DFT results

crystal	space group	system	method	density of states within about 0.2 eV of the Fermi energy [states/eV per atom]	spin polarisation near the Fermi level [%]	largest on-site spin moment [Bohr magnetons]
Sn2MnTe4	C2/m, No. 12	(110) facet, d_slab = 11.7 Å	HSEsol	0.365	-1.18	4.343